Computed values

## zinc-blende BP (space group No. 216), species: P
r2SCAN meta-GGA results
reaction energy for loss of P as a solid: 0.71 eV per P atom
mass fraction released as P in the first step: 61.8 %